DFT results

Within r2SCAN+rVV10, amorphous hafnium yttrium silicon oxide (Hf0.83Y0.12Si0.05O1.94) (remark: a learned potential made the glass) is found to have a density ρ of 8.610 g/cc, a Young modulus of 143.348 GPa, an average cation CN of 6.284, a bond length (mean) of 2.113 Å and an energy of formation from the elements of -3.706 eV atom⁻¹.

Within r2SCAN+rVV10, amorphous Al61Mg23Ca16 oxynitride with 47% N (remark: a learned potential made the glass) is found to have a density ρ of 2.98 g/cc.

Within r2SCAN, amorphous Zn71Sn22In7 oxide (remark: a learned potential made the glass) is found to have a static dielectric constant of 13.395.

amorphous Al44Hf28La22Zr6 oxynitride with 43% N was studied in r2SCAN with HSE06's shift (remark: a learned potential made the glass), where its calculated Tauc gap equals 3.573 eV and its real part of the refractive index at 633 nm equals 2.186.